Relaxed structures from a DFT study of the aqueous oxidation of the Si-Ge bond of Si(OH)2-Ge on an edge of a ten-atom cage cut from silicon and capped with H, as on a (100) face, with Si elsewhere (a cluster model of SiGe) by peracetic acid; 3 further explicit waters, multistep oxidation

They can include metastable forms and fragments. Learned potentials proposed many of the starting structures.

The reactants' complex (2 C, 1 Ge, 26 H, 8 O and 9 Si atoms, singlet), relaxed in B3LYP-D4 in a continuum of water:
46
pbc="F F F"
O 0.844 -1.185 -1.835
Si 1.295 0.168 -0.975
O 2.931 0.109 -0.821
Si 0.251 0.173 1.139
Si 1.056 2.009 2.36
Si 0.561 4.018 1.252
Si -1.771 4.185 1.018
Si -2.602 2.373 -0.223
Si -2.073 0.372 0.888
Si -1.622 2.421 -2.354
Ge 0.753 2.185 -2.152
Si 1.567 4.037 -0.868
O 1.512 -3.572 -0.984
O 0.447 -3.834 -0.071
C 0.834 -3.842 1.228
C -0.338 -4.119 2.117
O 1.973 -3.629 1.585
O -2.297 -3.488 -1.06
O 3.962 -1.954 0.529
O -1.536 -1.584 -2.862
H -0.081 -1.266 -2.227
H 3.327 -0.643 -0.297
H 0.565 -1.077 1.887
H 2.53 1.881 2.54
H 0.438 2.035 3.715
H 1.06 5.17 2.059
H -2.405 4.202 2.367
H -2.122 5.462 0.336
H -4.084 2.496 -0.348
H -2.611 -0.789 0.128
H -2.729 0.376 2.226
H -2.182 1.329 -3.199
H -1.944 3.711 -3.022
H 1.403 2.191 -3.558
H 1.254 5.318 -1.56
H 3.047 3.947 -0.729
H 1.261 -2.654 -1.326
H -0.809 -3.15 2.356
H -1.082 -4.755 1.621
H 0.016 -4.58 3.047
H -1.415 -3.662 -0.681
H -2.788 -3.058 -0.342
H 3.25 -2.569 0.813
H 4.404 -1.688 1.35
H -2.136 -0.823 -2.838
H -1.914 -2.245 -2.228

The products' complex (2 C, 1 Ge, 26 H, 8 O and 9 Si atoms, singlet), relaxed in B3LYP-D4 in a continuum of water:
46
pbc="F F F"
O 2.496 -1.802 0.634
Si 1.468 -0.518 0.503
O 1.909 0.583 1.642
Si 1.524 0.423 -1.646
Si 2.122 -1.284 -3.137
Si 0.445 -2.922 -3.241
Si -1.505 -1.906 -4.07
Si -2.237 -0.207 -2.622
Si -0.533 1.372 -2.26
Si -2.968 -1.216 -0.635
Ge -1.156 -2.445 0.34
Si -0.013 -3.928 -1.169
O -0.012 -1.09 0.875
O 0.889 3.025 1.467
C -0.225 3.532 1.309
C -0.414 4.898 0.716
O -1.345 2.928 1.627
O -0.039 0.522 5.079
O -1.304 0.597 2.656
O 2.513 -0.009 4.253
H 3.415 -1.703 0.339
H 1.464 1.474 1.634
H 2.569 1.487 -1.683
H 2.312 -0.738 -4.51
H 3.41 -1.893 -2.705
H 0.874 -3.999 -4.181
H -2.585 -2.919 -4.23
H -1.213 -1.331 -5.413
H -3.395 0.5 -3.244
H -0.977 2.351 -1.234
H -0.337 2.118 -3.536
H -3.447 -0.211 0.35
H -4.078 -2.162 -0.933
H -1.506 -3.13 1.679
H 1.21 -4.478 -0.529
H -0.969 -5.049 -1.394
H -1.225 1.986 2.034
H 0.551 5.404 0.594
H -0.899 4.786 -0.268
H -1.086 5.495 1.349
H 0.906 0.33 4.853
H -0.837 0.57 3.53
H -0.834 -0.041 2.075
H -0.026 1.396 5.497
H 2.73 -0.952 4.311
H 2.358 0.159 3.292

An intermediate (2 C, 1 Ge, 26 H, 8 O and 9 Si atoms, singlet), relaxed in B3LYP-D4 in a continuum of water:
46
pbc="F F F"
O 1.622 1.613 1.434
Si 0.946 0.362 0.444
O 2.137 -0.761 1.091
Si 1.617 0.483 -1.808
Si 2.61 -1.568 -2.369
Si 1.09 -3.335 -2.067
Si -0.739 -2.955 -3.492
Si -1.804 -0.936 -2.937
Si -0.245 0.801 -3.2
Si -2.607 -1.119 -0.738
Ge -0.74 -1.399 0.728
Si 0.282 -3.483 0.133
O -0.63 1.285 0.289
O -0.486 2.73 -0.024
C -1.293 3.501 0.708
C -1.221 4.935 0.268
O -2.009 3.086 1.606
O 1.676 -1.39 3.68
O 0.964 1.066 3.887
O -1.564 1.175 3.556
H 1.288 2.503 1.242
H 3.035 -0.396 1.143
H 2.609 1.573 -2.068
H 3.045 -1.585 -3.797
H 3.829 -1.799 -1.544
H 1.745 -4.62 -2.46
H -1.707 -4.085 -3.389
H -0.269 -2.904 -4.907
H -2.94 -0.719 -3.884
H -0.895 2.114 -2.932
H 0.175 0.814 -4.632
H -3.418 0.077 -0.378
H -3.527 -2.294 -0.693
H -1.261 -1.518 2.188
H 1.384 -3.84 1.069
H -0.703 -4.604 0.179
H -0.069 1.113 3.809
H -2.147 5.164 -0.285
H -1.185 5.579 1.158
H -0.358 5.124 -0.382
H 1.861 -1.298 2.705
H 0.921 -1.998 3.738
H 1.301 1.366 2.972
H 1.216 0.067 3.934
H -1.82 0.295 3.233
H -1.717 1.78 2.792

A reactant or product on its own (1 Ge, 16 H, 3 O and 9 Si atoms, singlet), relaxed in B3LYP-D4 in a continuum of water:
29
pbc="F F F"
O 0.161 2.372 2.364
Si -1.088 1.393 1.899
O -2.44 1.67 2.811
O -1.582 1.717 0.39
Ge -0.882 1.904 -1.301
Si -1.811 0.018 -2.451
Si -0.866 -1.948 -1.59
Si 1.456 -1.837 -1.931
Si 2.411 -0.163 -0.588
Si 2.038 -0.751 1.653
Si -0.257 -0.784 2.13
Si -1.378 -2.258 0.686
Si 1.521 1.93 -1.174
H 0.046 3.335 2.322
H -2.371 1.557 3.772
H -1.451 3.263 -1.764
H -3.289 0.038 -2.278
H -1.499 0.134 -3.902
H -1.418 -3.11 -2.346
H 1.727 -1.563 -3.37
H 2.08 -3.145 -1.588
H 3.882 -0.117 -0.838
H 2.731 0.202 2.562
H 2.63 -2.101 1.87
H -0.462 -1.245 3.534
H -2.85 -2.13 0.879
H -0.999 -3.654 1.046
H 1.987 2.27 -2.547
H 1.971 3.003 -0.249
